{"compound": "Fe6CoPtNi4", "space_group": "Amm2", "method": "GAM", "D(E) averaged from about 0.4 eV below to about 0.4 eV above E_F [states/eV per atom]": 0.805, "spin polarisation near the Fermi level [%]": -65.69, "highest spin magnetic moment among all atomic sites [Bohr magnetons]": 2.879}